{"formula": "Ge4Ni2Pd", "sg": "R-3m, no. 166", "case": "(0001) in-plane biaxial strain of +4.5%, no out-of-plane cell relaxation", "xc": "PET-OMat-S (machine-learned potential)", "frequency of the lowest Γ-point optical mode (negative values denote imaginary frequencies) [cm^-1]": 55.42}